Task: estimate the PBEsol result for the (110) surface of NbW2Mo (Fm-3m) (4.5 Å film).
Answer: DOS near E_F (about ±0.2 eV) 1.029 states/eV per atom

Task: estimate the LDA result for a (100) slab of CaNiSb2 (P4/nmm, no. 129) (6.5 Å thick film).
Answer: DOS near E_F (about ±0.2 eV) 0.770 states/eV per atom

Task: estimate the r²SCAN+D3(BJ) result for MnFeS2 (P-4m2, no. 115).
Answer: DOS near E_F (about ±0.2 eV) 0.891 states/eV per atom, avg. Fermi velocity v_F 2.885 10⁵ m/s, electron spin polarization in an energy window around E_F -8.73 % and maximum spin magnetic moment on a single atom 3.609 μ_B

Q: What does HSE06 give for a (001) slab of BaRh4Sn6 (I-42m, no. 121) (14.4 Å thick film)?
A: The DOS near E_F (about ±0.2 eV) is 0.298 states/eV per atom.

Task: estimate the HSE12s result for a (110) slab of Ir4CoAl5 (P4/mmm, no. 123) (8.4 Å thick film).
Answer: DOS near E_F (about ±0.2 eV) 0.273 states/eV per atom and electron spin polarization in an energy window around E_F 15.23 %

Task: estimate the rMS-RPBEl result for Cs2IrCl4Br2 (I4/mmm).
Answer: DOS near E_F (about ±0.2 eV) 0.790 states/eV per atom, electron spin polarization in an energy window around E_F -89.80 % and maximum spin magnetic moment on a single atom 0.622 μ_B

Q: What does LDA give for the (100) surface of Zr8Au (I4/mmm) (4.8 Å film)?
A: The DOS near E_F (about ±0.2 eV) is 1.762 states/eV per atom.

Q: What does LDA give for a sheet of RuS (P4/nmm) (1 layer)?
A: The DOS near E_F (about ±0.2 eV) is 0.286 states/eV per atom.

Q: What does PBEsol give for Sc5Ru4In (P4/mmm, no. 123)?
A: The DOS near E_F (about ±0.2 eV) is 0.625 states/eV per atom, the shear modulus (VRH average) is 54.41 GPa, the VRH Young's modulus is 142.3 GPa, the elastic stiffness coefficient c11 is 235.6 GPa, the elastic stiffness coefficient c12 is 82.12 GPa and the elastic stiffness coefficient c13 is 85.54 GPa.

Q: What does HSE06 give for a (110) slab of Zr3ZnIn2 (P4/mmm, no. 123) (8.7 Å thick film)?
A: The DOS near E_F (about ±0.2 eV) is 0.781 states/eV per atom.

Q: What does LDA give for a (001) slab of Cr2Ta2C3 (C2/m, no. 12) (9.7 Å thick film)?
A: The DOS near E_F (about ±0.2 eV) is 0.592 states/eV per atom, the electron spin polarization in an energy window around E_F is -16.02 % and the maximum spin magnetic moment on a single atom is 0.827 μ_B.

Task: estimate the HSE06 result for a (11-20) slab of MgSc2Se (R-3m, no. 166) (9.0 Å thick film).
Answer: DOS near E_F (about ±0.2 eV) 0.576 states/eV per atom

Q: What does PBEsol give for a (100) slab of Ta3V2C5 (C2/m, no. 12) (17.7 Å thick film)?
A: The DOS near E_F (about ±0.2 eV) is 0.366 states/eV per atom.

Task: estimate the TASK result for a (11-20) slab of BaSrMgPd (R3m, no. 160) (9.1 Å thick film).
Answer: DOS near E_F (about ±0.2 eV) 0.574 states/eV per atom

Task: estimate the PBEsol result for Ba2CaAu (R3m).
Answer: DOS near E_F (about ±0.2 eV) 1.146 states/eV per atom and avg. Fermi velocity v_F 2.201 10⁵ m/s

Task: estimate the PBEsol result for a (100) slab of CaRuIrSi2 (I-4m2, no. 119) (8.2 Å thick film).
Answer: DOS near E_F (about ±0.2 eV) 0.583 states/eV per atom

Q: What does r²SCAN+SOC give for a (111) slab of Ti6In2N (Fm-3m, no. 225) (9.5 Å thick film)?
A: The DOS near E_F (about ±0.2 eV) is 1.196 states/eV per atom.

Q: What does LDA give for a (100) slab of VMo4 (C2/m, no. 12) (12.6 Å thick film)?
A: The DOS near E_F (about ±0.2 eV) is 0.738 states/eV per atom.

Q: What does optB88-vdW give for a (100) film of ZrIrSi (about 13 Å thick, with Sn for the outermost Si)?
A: The DOS near E_F (about ±0.2 eV) is 0.719 states/eV per atom.

Q: What does PBEsol give for CaPdGa2Ge (I4mm, no. 107)?
A: The DOS near E_F (about ±0.2 eV) is 0.323 states/eV per atom.

Q: What does r²SCAN give for a (101) slab of TaNb4Mn5 (P4/mmm, no. 123) (11.9 Å thick film)?
A: The DOS near E_F (about ±0.2 eV) is 0.565 states/eV per atom.

Task: estimate the r²SCAN result for a (100) slab of In2AsSb (P4/nmm, no. 129) (5.7 Å thick film) (remark: doubtful).
Answer: DOS near E_F (about ±0.2 eV) 0.410 states/eV per atom

Task: estimate the HSE06 result for a (010) slab of W2NiB2 (Immm, no. 71) (6.8 Å thick film) (remark: doubtful).
Answer: DOS near E_F (about ±0.2 eV) 0.198 states/eV per atom

Task: estimate the HSE06 result for a (110) slab of ScHf4Zn5 (P4/mmm, no. 123) (4.6 Å thick film).
Answer: DOS near E_F (about ±0.2 eV) 0.691 states/eV per atom